Simulation summary

Q: What does r²SCAN give for Sc5CoPt4 in P4/mmm, tetragonal?
A: The electrons per atom (filled shells, Sc 3d) is 1.8, the band centre from the Fermi level (filled shells, Sc 3d) is -2.81 eV, the electrons per atom (filled shells, Co 3d) is 7.8, the band centre from the Fermi level (filled shells, Co 3d) is -2.07 eV, the electrons per atom (filled shells, Pt 5d) is 9.0 and the band centre from the Fermi level (filled shells, Pt 5d) is -3.89 eV.

Task: estimate the r²SCAN result for La2AuSi in P21/m, monoclinic.
Answer: electrons per atom (filled shells, Si 3p) 3.1 and band centre from the Fermi level (filled shells, Si 3p) -1.83 eV

Task: estimate the r²SCAN+rVV10 result for TaTeCl9 in P-1, triclinic.
Answer: electrons per atom (filled shells, Ta 5d) 3.3, electrons per atom (filled shells, Te 5s) 1.9, band centre from the valence band top (filled shells, Te 5s) -10.81 eV, electrons per atom (filled shells, Te 5p) 2.6, electrons per atom (filled shells, Cl 3p) 5.3 and band centre from the valence band top (filled shells, Cl 3p) -1.80 eV

Q: What does r²SCAN+rVV10 give for RbBaInBr6 in P-31c, trigonal?
A: The electrons per atom (filled shells, Rb 4p) is 6.0, the band centre from the valence band top (filled shells, Rb 4p) is -8.95 eV, the electrons per atom (filled shells, Ba 5p) is 6.0, the band centre from the valence band top (filled shells, Ba 5p) is -11.15 eV, the electrons per atom (filled shells, In 5s) is 0.9 and the band centre from the valence band top (filled shells, In 5s) is -5.33 eV.

Q: What does r²SCAN give for ordered LaNi2In0.5Al0.5 in P-3m1, trigonal?
A: The electrons per atom (filled shells, In 5s) is 1.2, the band centre from the Fermi level (filled shells, In 5s) is -6.50 eV, the electrons per atom (filled shells, In 5p) is 2.4, the band centre from the Fermi level (filled shells, In 5p) is -2.77 eV, the electrons per atom (filled shells, Al 3p) is 2.3 and the band centre from the Fermi level (filled shells, Al 3p) is -2.65 eV.

Q: What does r²SCAN give for Y6RuIn3 in P21/m?
A: The electrons per atom (filled shells, Y 4d) is 2.0, the band centre from the Fermi level (filled shells, Y 4d) is -1.63 eV, the electrons per atom (filled shells, Ru 4d) is 7.4, the band centre from the Fermi level (filled shells, Ru 4d) is -1.94 eV, the electrons per atom (filled shells, In 5s) is 1.2 and the band centre from the Fermi level (filled shells, In 5s) is -5.80 eV.

Q: What does r²SCAN+rVV10 give for NaB3H8 in Pmn21?
A: The electrons per atom (filled shells, B 2p) is 2.6, the band centre from the valence band top (filled shells, B 2p) is -2.28 eV, the electrons per atom (filled shells, H 1s) is 0.9 and the band centre from the valence band top (filled shells, H 1s) is -3.01 eV.

Q: What does r²SCAN give for Ti3NbN in Pm-3m, cubic?
A: The electrons per atom (filled shells, Ti 3d) is 2.7, the band centre from the Fermi level (filled shells, Ti 3d) is -1.73 eV, the electrons per atom (filled shells, Nb 4d) is 4.4, the band centre from the Fermi level (filled shells, Nb 4d) is -1.37 eV, the electrons per atom (filled shells, N 2p) is 4.2 and the band centre from the Fermi level (filled shells, N 2p) is -5.05 eV.

Task: estimate the r²SCAN result for LaAu7Zn5 in Imm2, orthorhombic.
Answer: electrons per atom (filled shells, Zn 3d) 10 and band centre from the Fermi level (filled shells, Zn 3d) -7.79 eV

Task: estimate the r²SCAN result for Zn5GaAl2 in Pbam.
Answer: electrons per atom (filled shells, Al 3p) 2.9 and band centre from the Fermi level (filled shells, Al 3p) -4.42 eV

Q: What does r²SCAN give for Y2Zn6Al in C2/m, monoclinic?
A: The electrons per atom (filled shells, Y 4d) is 2.7, the band centre from the Fermi level (filled shells, Y 4d) is -2.05 eV, the electrons per atom (filled shells, Zn 3d) is 10, the band centre from the Fermi level (filled shells, Zn 3d) is -7.53 eV, the electrons per atom (filled shells, Al 3p) is 3.1 and the band centre from the Fermi level (filled shells, Al 3p) is -2.88 eV.

Task: estimate the r²SCAN+U result for Ni2MnPtO8 in P2/m, monoclinic.
Answer: electrons per atom (filled shells, O 2p) 4.9 and band centre from the Fermi level (filled shells, O 2p) -3.69 eV

Task: estimate the r²SCAN result for Ba2Mn2P2N in C2/m, monoclinic.
Answer: electrons per atom (filled shells, N 2p) 4.5 and band centre from the Fermi level (filled shells, N 2p) -2.87 eV

Task: estimate the r²SCAN result for LiTlSiF6 in P312.
Answer: electrons per atom (filled shells, F 2p) 5.7 and band centre from the valence band top (filled shells, F 2p) -3.12 eV

Q: What does r²SCAN give for La2OSe2 in Ibam, orthorhombic?
A: The electrons per atom (filled shells, La 5d) is 1.5, the band centre from the valence band top (filled shells, La 5d) is -2.74 eV, the electrons per atom (filled shells, La 4f) is 0.2, the band centre from the valence band top (filled shells, La 4f) is -1.76 eV, the electrons per atom (filled shells, O 2p) is 4.7 and the band centre from the valence band top (filled shells, O 2p) is -3.14 eV.

Q: What does r²SCAN give for K3PaSi2O8 in P-3m1, trigonal?
A: The electrons per atom (filled shells, K 3p) is 6.0, the band centre from the valence band top (filled shells, K 3p) is -12.25 eV, the electrons per atom (filled shells, Pa 6d) is 1.7, the band centre from the valence band top (filled shells, Pa 6d) is -3.98 eV, the electrons per atom (filled shells, Pa 5f) is 1.5 and the band centre from the valence band top (filled shells, Pa 5f) is -2.91 eV.

Task: estimate the r²SCAN+rVV10 result for RbK2Sn2Br7 in Imm2.
Answer: electrons per atom (filled shells, Rb 4p) 6.0, band centre from the valence band top (filled shells, Rb 4p) -10.77 eV, electrons per atom (filled shells, K 3p) 6.0, band centre from the valence band top (filled shells, K 3p) -13.01 eV, electrons per atom (filled shells, Sn 5s) 1.9 and band centre from the valence band top (filled shells, Sn 5s) -5.44 eV

Task: estimate the r²SCAN result for Y3MnAl3Si2 in P-62m.
Answer: electrons per atom (filled shells, Y 4d) 2.3, band centre from the Fermi level (filled shells, Y 4d) -2.52 eV, electrons per atom (filled shells, Mn 3d) 5.7, band centre from the Fermi level (filled shells, Mn 3d) -2.79 eV, electrons per atom (filled shells, Al 3p) 2.3 and band centre from the Fermi level (filled shells, Al 3p) -3.28 eV

Q: What does r²SCAN give for YCu3P2 in C2/m?
A: The electrons per atom (filled shells, Y 4d) is 2.1, the band centre from the Fermi level (filled shells, Y 4d) is -3.47 eV, the electrons per atom (filled shells, Cu 3d) is 9.7, the band centre from the Fermi level (filled shells, Cu 3d) is -3.58 eV, the electrons per atom (filled shells, P 3p) is 4.2 and the band centre from the Fermi level (filled shells, P 3p) is -4.07 eV.

Q: What does r²SCAN give for Ca2Ni4Ge3As in P4mm, tetragonal?
A: The electrons per atom (filled shells, Ni 3d) is 8.9, the band centre from the Fermi level (filled shells, Ni 3d) is -2.08 eV, the electrons per atom (filled shells, Ge 4s) is 1.5, the band centre from the Fermi level (filled shells, Ge 4s) is -9.14 eV, the electrons per atom (filled shells, Ge 4p) is 3.3 and the band centre from the Fermi level (filled shells, Ge 4p) is -3.41 eV.

Q: What does r²SCAN give for Ba2AgAu4Sn3 in P-4m2?
A: The electrons per atom (filled shells, Ba 5p) is 6.0, the band centre from the Fermi level (filled shells, Ba 5p) is -13.71 eV, the electrons per atom (filled shells, Ag 4d) is 9.9, the band centre from the Fermi level (filled shells, Ag 4d) is -4.54 eV, the electrons per atom (filled shells, Au 5d) is 9.7 and the band centre from the Fermi level (filled shells, Au 5d) is -4.71 eV.

Q: What does r²SCAN give for Pd8AsP2 in Cm?
A: The electrons per atom (filled shells, Pd 4d) is 9.2, the band centre from the Fermi level (filled shells, Pd 4d) is -3.23 eV, the electrons per atom (filled shells, As 4s) is 1.7, the band centre from the Fermi level (filled shells, As 4s) is -11.64 eV, the electrons per atom (filled shells, As 4p) is 3.5 and the band centre from the Fermi level (filled shells, As 4p) is -4.41 eV.

Task: estimate the r²SCAN+rVV10 result for C14H8AsF8N3S in C2/c, monoclinic.
Answer: electrons per atom (filled shells, F 2p) 5.5 and band centre from the valence band top (filled shells, F 2p) -4.50 eV

Task: estimate the r²SCAN+rVV10 result for Sr5Sn2P6 in Pbam, orthorhombic.
Answer: electrons per atom (filled shells, Sn 5s) 1.3, band centre from the valence band top (filled shells, Sn 5s) -8.28 eV, electrons per atom (filled shells, Sn 5p) 2.4, electrons per atom (filled shells, P 3p) 4.4 and band centre from the valence band top (filled shells, P 3p) -1.86 eV

Task: estimate the r²SCAN result for Mg4Ir7As6 in Im-3m, cubic.
Answer: electrons per atom (filled shells, Ir 5d) 8.1, band centre from the Fermi level (filled shells, Ir 5d) -3.44 eV, electrons per atom (filled shells, As 4s) 1.6, band centre from the Fermi level (filled shells, As 4s) -12.75 eV, electrons per atom (filled shells, As 4p) 3.7 and band centre from the Fermi level (filled shells, As 4p) -5.33 eV

Q: What does r²SCAN give for La2ScRh4As3 in P-4m2, tetragonal?
A: The electrons per atom (filled shells, Rh 4d) is 8.3, the band centre from the Fermi level (filled shells, Rh 4d) is -2.83 eV, the electrons per atom (filled shells, As 4s) is 1.5, the band centre from the Fermi level (filled shells, As 4s) is -11.93 eV, the electrons per atom (filled shells, As 4p) is 3.5 and the band centre from the Fermi level (filled shells, As 4p) is -4.22 eV.

Task: estimate the r²SCAN+U result for CuCdPu2O8 in Cmmm, orthorhombic.
Answer: electrons per atom (filled shells, Cu 3d) 9.2, band centre from the valence band top (filled shells, Cu 3d) -1.97 eV, electrons per atom (filled shells, Cd 4d) 9.9, band centre from the valence band top (filled shells, Cd 4d) -6.75 eV, electrons per atom (filled shells, Pu 6d) 1.5 and band centre from the valence band top (filled shells, Pu 6d) -3.75 eV

Task: estimate the r²SCAN result for Y8Ag2In in C2/m, monoclinic.
Answer: electrons per atom (filled shells, In 5p) 2.6 and band centre from the Fermi level (filled shells, In 5p) -1.81 eV

Task: estimate the r²SCAN+rVV10 result for Ca3AuSb2 in Pnma, orthorhombic.
Answer: electrons per atom (filled shells, Au 5d) 9.8, band centre from the Fermi level (filled shells, Au 5d) -5.50 eV, electrons per atom (filled shells, Sb 5s) 1.8, band centre from the Fermi level (filled shells, Sb 5s) -9.85 eV, electrons per atom (filled shells, Sb 5p) 4.7 and band centre from the Fermi level (filled shells, Sb 5p) -2.78 eV

Task: estimate the r²SCAN+rVV10 result for NaOsCl6 in P42/m.
Answer: electrons per atom (filled shells, Os 5d) 5.7, band centre from the valence band top (filled shells, Os 5d) -3.63 eV, electrons per atom (filled shells, Cl 3p) 5.3 and band centre from the valence band top (filled shells, Cl 3p) -2.01 eV

Q: What does r²SCAN give for Sc6GeSi2S3 in C2/m, monoclinic?
A: The electrons per atom (filled shells, Sc 3d) is 1.8, the band centre from the Fermi level (filled shells, Sc 3d) is -2.51 eV, the electrons per atom (filled shells, Ge 4s) is 1.4, the band centre from the Fermi level (filled shells, Ge 4s) is -8.28 eV, the electrons per atom (filled shells, Ge 4p) is 3.3 and the band centre from the Fermi level (filled shells, Ge 4p) is -1.78 eV.

Task: estimate the r²SCAN result for GaPaF6 in Fm-3m.
Answer: electrons per atom (filled shells, Ga 4s) 1.9, band centre from the valence band top (filled shells, Ga 4s) -1.03 eV, electrons per atom (filled shells, Ga 4p) 0.3, band centre from the valence band top (filled shells, Ga 4p) -4.24 eV, electrons per atom (filled shells, Pa 6d) 1.3 and band centre from the valence band top (filled shells, Pa 6d) -4.44 eV